Computed values

| Formula | Case | Functional | Remark | Isotropic ¹¹⁵In HFCC [MHz] | Principal value of A(¹¹⁵In) with the smallest magnitude [MHz] | ¹¹⁵In hyperfine coupling tensor principal component (intermediate in magnitude) [MHz] | ¹¹⁵In hyperfine coupling tensor principal component (largest in magnitude) [MHz] |
|---|---|---|---|---|---|---|---|
| InGaZnO4 (amorphous, low density, 5.53 g/cm³) | In atom (neighbours O at 2.10, 2.11, 2.12, 2.14 and 2.23 Å; nearest metal Ga at 2.94 Å; 2.54 Å from the defect) at an O vacancy (charge +1; the missing O was bonded to 2 In, 1 Ga and 1 Zn; nearest metals Ga at 1.7 Å, Zn at 2.0 Å, In at 2.5 Å, In at 2.9 Å and Ga at 3.2 Å) | HSE06 on r2SCAN geometries | not checked against measurements; a learned potential made the glass; this method's Ga and In couplings were 30 to 70% too small in two measured radicals; the isotropic part lacks core polarization; this form is never the stable one in HSE06 | 122 | 112 | 113 | 142 |
| amorphous multicomponent oxide with In, Ga and Zn cations in a mole ratio of 2:1:1 | In atom (neighbours O at 2.13, 2.16, 2.22, 2.24, 2.25, 2.28 and 2.45 Å; nearest metal Ga at 3.00 Å; 3.58 Å from the defect) at an O vacancy holding one H (charge 0; as H on metal; the missing O was bonded to 3 In and 1 Ga; nearest metals In at 1.8 Å, In at 2.4 Å, Ga at 2.5 Å, In at 3.5 Å and In at 3.6 Å) | LAK on r2SCAN geometries | not checked against measurements; a learned potential made the glass; the isotropic part lacks core polarization; this form is never the stable one in HSE06 | 68.2 | 64.5 | 65.1 | 75.1 |
| amorphous In-Ga oxide (In:Ga = 1:5) | In atom (neighbours O at 2.09, 2.15, 2.33 and 2.44 Å; nearest metal Ga at 2.85 Å; 3.11 Å from the defect) with the most spin in its sphere at an O vacancy holding one H (charge 0; as H on metal; the missing O was bonded to 3 Ga; nearest metals Ga at 1.7 Å, Ga at 1.9 Å, Ga at 2.2 Å, In at 3.1 Å and Ga at 3.4 Å) | HSE06 on r2SCAN geometries | not checked against measurements; a learned potential made the glass; this method's Ga and In couplings were 30 to 70% too small in two measured radicals; the isotropic part lacks core polarization; this form is never the stable one in HSE06 | 6785 | 6705 | 6708 | 6941 |
| amorphous multicomponent oxide with In, Ga and Zn cations in a mole ratio of 1:3:2 | In atom (neighbours O at 2.10, 2.17, 2.23, 2.25, 2.33 and 2.33 Å; nearest metal Zn at 3.27 Å; 5.01 Å from the defect) at an O vacancy (charge +1; the missing O was bonded to 2 Ga and 1 Zn; nearest metals Ga at 1.7 Å, Ga at 1.7 Å, Zn at 2.6 Å, Ga at 3.3 Å and Zn at 3.5 Å) | HSE06 on r2SCAN geometries | not checked against measurements; a learned potential made the glass; this method's Ga and In couplings were 30 to 70% too small in two measured radicals; the isotropic part lacks core polarization; this form is never the stable one in HSE06 | 80.5 | 77.9 | 78.2 | 85.4 |
| a-In-Ga-O (cation ratio In:Ga = 1:2) | In atom (neighbours O at 2.06, 2.09, 2.10, 2.14 and 2.22 Å; nearest metal Ga at 3.13 Å; 2.52 Å from the defect) at interstitial H (charge 0; as H on metal; nearest metals Ga at 2.1 Å, Ga at 2.5 Å, In at 2.5 Å, Ga at 2.6 Å and Ga at 3.1 Å) | HSE06 on r2SCAN geometries | a learned potential made the glass; this method's Ga and In couplings were 30 to 70% too small in two measured radicals; the isotropic part lacks core polarization; this form is never the stable one in HSE06 | -96.0 | -94.0 | -96.0 | -97.0 |
| amorphous In-Ga-Zn oxide (In:Ga:Zn = 1:1:2) | In atom (neighbours O at 2.09, 2.12, 2.14, 2.16 and 2.37 Å; nearest metal Ga at 3.08 Å; 4.77 Å from the defect) at an O vacancy holding one H (charge 0; as H on metal; the missing O was bonded to 1 In and 2 Zn; nearest metals In at 1.6 Å, Zn at 2.2 Å, Zn at 2.4 Å, Zn at 3.1 Å and Ga at 3.4 Å) | HSE06 on r2SCAN geometries | not checked against measurements; a learned potential made the glass; it may ionize in a larger cell; this method's Ga and In couplings were 30 to 70% too small in two measured radicals; the isotropic part lacks core polarization; this form is never the stable one in HSE06 | 256 | 252 | 252 | 265 |
| a-In-Ga-O (cation ratio In:Ga = 1:1) | In atom (neighbours O at 2.04, 2.07, 2.11, 2.15 and 2.31 Å; nearest metal Ga at 3.03 Å; 5.08 Å from the defect) at an O vacancy (charge +1; the missing O was bonded to 2 In and 1 Ga; nearest metals In at 2.0 Å, In at 3.0 Å, Ga at 3.1 Å, Ga at 3.2 Å and Ga at 3.3 Å) | HSE06 on r2SCAN geometries | not checked against measurements; a learned potential made the glass; this method's Ga and In couplings were 30 to 70% too small in two measured radicals; the isotropic part lacks core polarization; this form is never the stable one in HSE06 | 109 | 106 | 107 | 116 |
| amorphous In-Ga-Zn oxide (In:Ga:Zn = 4:2:3) | In atom (neighbours O at 2.08, 2.08, 2.10, 2.14 and 2.22 Å; nearest metal Zn at 2.97 Å; 3.18 Å from the defect) at interstitial H (charge 0; as H on metal; nearest metals Zn at 1.7 Å, In at 2.4 Å, Zn at 3.0 Å, In at 3.2 Å and Zn at 3.2 Å) | HSE06 on r2SCAN geometries | a learned potential made the glass; the structure isn't a minimum in HSE06; this method's Ga and In couplings were 30 to 70% too small in two measured radicals; the isotropic part lacks core polarization; this form is never the stable one in HSE06 | -29.1 | -28.6 | -29.1 | -29.7 |
| amorphous multicomponent oxide with In, Ga and Zn cations in a mole ratio of 3:2:1 | In atom (neighbours O at 2.07, 2.13, 2.26 and 2.29 Å; nearest metal Zn at 2.93 Å; 1.61 Å from the defect) with the most spin in its sphere at an O vacancy (charge +1; the missing O was bonded to 3 In and 1 Ga; nearest metals In at 1.6 Å, Ga at 2.0 Å, In at 2.5 Å, In at 2.7 Å and Zn at 3.3 Å) | LAK on r2SCAN geometries | not checked against measurements; a learned potential made the glass; it may ionize in a larger cell; the isotropic part lacks core polarization; this form is never the stable one in HSE06 | 3031 | 3000 | 3003 | 3090 |
| amorphous multicomponent oxide with In, Ga and Zn cations in a mole ratio of 2:1:2 | In atom (neighbours O at 2.13, 2.17, 2.18, 2.21, 2.21 and 2.24 Å; nearest metal Zn at 2.96 Å; 4.85 Å from the defect) at an O vacancy (charge +1; the missing O was bonded to 1 In and 3 Zn; nearest metals In at 2.2 Å, Zn at 2.2 Å, Zn at 2.3 Å, Zn at 2.5 Å and Zn at 3.7 Å) | HSE06 on r2SCAN geometries | not checked against measurements; a learned potential made the glass; it may ionize in a larger cell; this method's Ga and In couplings were 30 to 70% too small in two measured radicals; the isotropic part lacks core polarization; this form is never the stable one in HSE06 | 116 | 115 | 116 | 117 |
| a-In-Ga-O (cation ratio In:Ga = 2:1) | In atom (neighbours O at 2.11, 2.13, 2.17, 2.22 and 2.24 Å; nearest metal Ga at 3.10 Å; 4.09 Å from the defect) at an O vacancy (charge +1; the missing O was bonded to 2 In and 2 Ga; nearest metals In at 1.8 Å, Ga at 2.0 Å, In at 2.3 Å, Ga at 2.8 Å and Ga at 3.4 Å) | LAK on r2SCAN geometries | not checked against measurements; a learned potential made the glass; it may ionize in a larger cell; the isotropic part lacks core polarization; this form is never the stable one in HSE06 | 167 | 164 | 165 | 171 |
| amorphous In-Ga-Zn oxide (In:Ga:Zn = 2:3:1) | In atom (neighbours O at 2.09, 2.11, 2.20, 2.25 and 2.32 Å; H at 2.00 Å; nearest metal In at 2.98 Å; 2.0 Å from the defect) at an O vacancy holding one H (charge 0; as H on metal; the missing O was bonded to 1 In and 2 Ga; nearest metals Ga at 1.8 Å, Ga at 1.9 Å, In at 2.2 Å, Ga at 3.5 Å and Ga at 3.8 Å) | LAK on r2SCAN geometries | not checked against measurements; a learned potential made the glass; the isotropic part lacks core polarization; this form is never the stable one in HSE06 | -112 | -105 | -114 | -119 |
| a-In-Zn-O (cation ratio In:Zn = 5:1) | In atom (neighbours O at 2.03, 2.09, 2.13, 2.16 and 2.23 Å; H at 2.03 Å; nearest metal In at 3.17 Å; 2.03 Å from the defect) at interstitial H (charge 0; as H on metal; nearest metals In at 2.0 Å, In at 2.1 Å, Zn at 3.1 Å, In at 3.2 Å and In at 3.5 Å) | r2SCAN meta-GGA | a learned potential made the glass; the structure isn't a minimum in HSE06; this method's Ga and In couplings were 30 to 70% too small in two measured radicals; the isotropic part lacks core polarization; this form is never the stable one in HSE06 | -334 | -314 | -340 | -347 |
| amorphous In-Zn oxide (In:Zn = 1:5) | In atom (neighbours O at 2.07, 2.07, 2.09, 2.12 and 2.50 Å; nearest metal Zn at 3.13 Å; 3.57 Å from the defect) at interstitial H (charge 0; as H on metal; nearest metals Zn at 1.7 Å, Zn at 1.7 Å, Zn at 2.6 Å, Zn at 2.8 Å and Zn at 2.9 Å) | HSE06 on r2SCAN geometries | a learned potential made the glass; this method's Ga and In couplings were 30 to 70% too small in two measured radicals; the isotropic part lacks core polarization; this form is never the stable one in HSE06 | -27.9 | -27.5 | -27.6 | -28.7 |
| a-In-Zn-O (cation ratio In:Zn = 1:3) | In atom (neighbours O at 2.05, 2.09, 2.13, 2.31 and 2.45 Å; nearest metal Zn at 2.96 Å; 5.03 Å from the defect) at an O vacancy (charge +1; the missing O was bonded to 2 In and 2 Zn; nearest metals In at 1.8 Å, Zn at 2.3 Å, In at 2.6 Å, Zn at 3.2 Å and Zn at 3.3 Å) | r2SCAN meta-GGA | not checked against measurements; a learned potential made the glass; it may ionize in a larger cell; this method's Ga and In couplings were 30 to 70% too small in two measured radicals; the isotropic part lacks core polarization; this form is never the stable one in HSE06 | 77.1 | 75.6 | 76.0 | 79.7 |
| a-In-Zn-O (cation ratio In:Zn = 1:2) | In atom (neighbours O at 2.09, 2.10, 2.12, 2.15 and 2.20 Å; nearest metal Zn at 2.87 Å; 2.54 Å from the defect) at interstitial H (charge 0; as H on metal; nearest metals Zn at 2.2 Å, In at 2.5 Å, In at 2.6 Å, In at 2.9 Å and Zn at 3.0 Å) | r2SCAN meta-GGA | a learned potential made the glass; the structure isn't a minimum in HSE06; this method's Ga and In couplings were 30 to 70% too small in two measured radicals; the isotropic part lacks core polarization; this form is never the stable one in HSE06 | -110 | -107 | -111 | -113 |
| amorphous multicomponent oxide with In, Ga and Zn cations in a mole ratio of 2:1:3 | In atom (neighbours O at 2.06, 2.06, 2.08, 2.17 and 2.29 Å; nearest metal Zn at 3.28 Å; 4.36 Å from the defect) at an O vacancy (charge +1; the missing O was bonded to 2 In and 2 Zn; nearest metals Zn at 2.0 Å, In at 2.0 Å, In at 2.4 Å, Zn at 2.8 Å and In at 3.4 Å) | HSE06 on r2SCAN geometries | not checked against measurements; a learned potential made the glass; it may ionize in a larger cell; this method's Ga and In couplings were 30 to 70% too small in two measured radicals; the isotropic part lacks core polarization; this form is never the stable one in HSE06 | 85.7 | 84.5 | 85.3 | 87.2 |
| amorphous multicomponent oxide with In, Ga and Zn cations in a mole ratio of 10:1:1 | In atom (neighbours O at 2.05, 2.08 and 2.08 Å; nearest metal In at 3.21 Å; 3.77 Å from the defect) with the most spin in its sphere at an O vacancy holding one H (charge 0; as H on metal; the missing O was bonded to 3 In; nearest metals In at 2.1 Å, In at 2.1 Å, In at 3.1 Å, In at 3.7 Å and Ga at 3.7 Å) | LAK on r2SCAN geometries | not checked against measurements; a learned potential made the glass; it may ionize in a larger cell; the isotropic part lacks core polarization; this form is never the stable one in HSE06 | 5334 | 5253 | 5254 | 5495 |
| a-In-Zn-O (cation ratio In:Zn = 1:1) | In atom (neighbours O at 2.08, 2.12, 2.23 and 2.41 Å; nearest metal Zn at 2.94 Å; 1.69 Å from the defect) with the most spin in its sphere at an O vacancy (charge +1; the missing O was bonded to 1 In and 3 Zn; nearest metals In at 1.7 Å, Zn at 2.2 Å, Zn at 2.4 Å, Zn at 2.9 Å and Zn at 3.3 Å) | HSE06 on r2SCAN geometries | not checked against measurements; a learned potential made the glass; it may ionize in a larger cell; this method's Ga and In couplings were 30 to 70% too small in two measured radicals; the isotropic part lacks core polarization; this form is never the stable one in HSE06 | 3902 | 3818 | 3823 | 4064 |
| amorphous multicomponent oxide with In, Ga and Zn cations in a mole ratio of 1:2:1 | In atom (neighbours O at 2.14, 2.15, 2.26 and 2.26 Å; H at 2.23 Å; nearest metal Zn at 3.02 Å; 1.71 Å from the defect) with the most spin in its sphere at an O vacancy holding one H (charge 0; as H on metal; the missing O was bonded to 2 In, 1 Ga and 1 Zn; nearest metals In at 1.7 Å, Zn at 1.9 Å, Ga at 2.5 Å, In at 2.7 Å and Zn at 3.9 Å) | LAK on r2SCAN geometries | not checked against measurements; a learned potential made the glass; the isotropic part lacks core polarization; this form is never the stable one in HSE06 | 2890 | 2818 | 2823 | 3028 |
| amorphous multicomponent oxide with In, Ga and Zn cations in a mole ratio of 3:1:1 | In atom (neighbours O at 2.04, 2.06, 2.11 and 2.18 Å; nearest metal Ga at 3.06 Å; 2.29 Å from the defect) at an O vacancy (charge +1; the missing O was bonded to 2 In, 1 Ga and 1 Zn; nearest metals Ga at 1.6 Å, In at 2.2 Å, In at 2.3 Å, Zn at 2.6 Å and Ga at 3.2 Å) | HSE06 on r2SCAN geometries | not checked against measurements; a learned potential made the glass; the structure isn't a minimum in HSE06; it may ionize in a larger cell; this method's Ga and In couplings were 30 to 70% too small in two measured radicals; the isotropic part lacks core polarization; this form is never the stable one in HSE06 | 263 | 255 | 257 | 277 |
| amorphous multicomponent oxide with In, Ga and Zn cations in a mole ratio of 4:1:1 | In atom (neighbours O at 2.11, 2.14, 2.16, 2.20, 2.22 and 2.40 Å; nearest metal In at 3.16 Å; 2.77 Å from the defect) at interstitial H (charge 0; as H on metal; nearest metals Zn at 1.7 Å, In at 2.7 Å, In at 2.7 Å, In at 2.8 Å and In at 3.0 Å) | HSE06 on r2SCAN geometries | a learned potential made the glass; this method's Ga and In couplings were 30 to 70% too small in two measured radicals; the isotropic part lacks core polarization; this form is never the stable one in HSE06 | -56.2 | -55.4 | -56.3 | -56.9 |
| amorphous multicomponent oxide with In, Ga and Zn cations in a mole ratio of 1:1:4 | In atom (neighbours O at 2.11, 2.12, 2.13, 2.25 and 2.25 Å; nearest metal Ga at 3.25 Å; 4.98 Å from the defect) at an O vacancy (charge +1; the missing O was bonded to 4 Zn; nearest metals Zn at 1.9 Å, Zn at 1.9 Å, Zn at 2.7 Å, Zn at 2.7 Å and Zn at 3.4 Å) | HSE06 on r2SCAN geometries | not checked against measurements; a learned potential made the glass; it may ionize in a larger cell; this method's Ga and In couplings were 30 to 70% too small in two measured radicals; the isotropic part lacks core polarization; this form is never the stable one in HSE06 | 88.0 | 86.0 | 86.0 | 92.0 |
| amorphous multicomponent oxide with In, Ga and Zn cations in a mole ratio of 5:1:3 | In atom (neighbours O at 2.08, 2.09, 2.11, 2.22 and 2.34 Å; nearest metal Ga at 3.13 Å; 2.48 Å from the defect) at an O vacancy (charge +1; the missing O was bonded to 3 In and 1 Zn; nearest metals Zn at 1.8 Å, In at 2.2 Å, In at 2.3 Å, In at 2.5 Å and In at 3.6 Å) | LAK on r2SCAN geometries | not checked against measurements; a learned potential made the glass; it may ionize in a larger cell; the isotropic part lacks core polarization; this form is never the stable one in HSE06 | 83.0 | 81.0 | 81.0 | 88.0 |
| amorphous In-Ga-Zn oxide (In:Ga:Zn = 1:4:1) | In atom (neighbours O at 2.13, 2.14, 2.15 and 2.20 Å; nearest metal Ga at 3.12 Å; 1.36 Å from the defect) at an O vacancy (charge +1; the missing O was bonded to 1 In and 2 Ga; nearest metals In at 1.4 Å, Ga at 1.8 Å, Ga at 3.2 Å, Ga at 3.3 Å and Ga at 3.4 Å) | HSE06 on r2SCAN geometries | not checked against measurements; a learned potential made the glass; this method's Ga and In couplings were 30 to 70% too small in two measured radicals; the isotropic part lacks core polarization; this form is never the stable one in HSE06 | 2028 | 1958 | 1963 | 2162 |